When Ga<sub>5</sub>AlSb<sub>6</sub> [P3m1] ((11-20)-plane biaxial strain: -1.5%) is calculated with r2SCAN, the perpendicular strain ε<sub>⊥</sub> along the (11-20) normal is 0.872 %.

We ran r2SCAN on WMoN<sub>2</sub> [P-3m1] ((11-20)-plane biaxial strain: +2%) and found that its perpendicular strain ε<sub>⊥</sub> along the (11-20) normal is -1.447 %.

When VBC [P-6m2] (-1.2% biaxial strain in the (11-20) plane) is calculated with LDA, the perpendicular strain ε<sub>⊥</sub> along the (11-20) normal is 0.839 %.

When Nb<sub>5</sub>N<sub>6</sub> [P6<sub>3</sub>/mcm] ((11-20)-plane biaxial strain: +1.5%) is calculated with LDA, the perpendicular strain ε<sub>⊥</sub> along the (11-20) normal is -1.000 %.

When AgPd2AuIn2 [P3m1] (-0.8% biaxial strain in the (11-20) plane) is calculated with PBEsol, the perpendicular strain ε<sub>⊥</sub> along the (11-20) normal is 0.864 %.

When InGaO3 [R32] (-1% biaxial strain in the (11-20) plane) is calculated with PBE, the perpendicular strain ε<sub>⊥</sub> along the (11-20) normal is 0.871 %.

We ran PBEsol on TiO<sub>2</sub> [P3<sub>2</sub>21] ((11-20)-plane biaxial strain: -1.2%) and found that its perpendicular strain ε<sub>⊥</sub> along the (11-20) normal is -0.608 %.

When TiVC2 [R-3m] (-1% biaxial strain in the (11-20) plane) is calculated with PBE, the perpendicular strain ε<sub>⊥</sub> along the (11-20) normal is 0.557 %.

We ran PBEsol on ZrNb2MoN4 [P-3m1] (+2% biaxial strain in the (11-20) plane) and found that its perpendicular strain ε<sub>⊥</sub> along the (11-20) normal is -1.393 %.

We ran PBEsol on CoCu [P-6m2] ((11-20)-plane biaxial strain: -0.8%) and found that its perpendicular strain ε<sub>⊥</sub> along the (11-20) normal is 0.744 %.

We ran PBEsol on YRu<sub>3</sub>Si<sub>2</sub> [P6/mmm] ((11-20)-plane biaxial strain: -1%) and found that its perpendicular strain ε<sub>⊥</sub> along the (11-20) normal is 0.973 %.

When HfWN [P31m] ((11-20)-plane biaxial strain: +2.4%) is calculated with r2SCAN, the perpendicular strain ε<sub>⊥</sub> along the (11-20) normal is -1.752 %.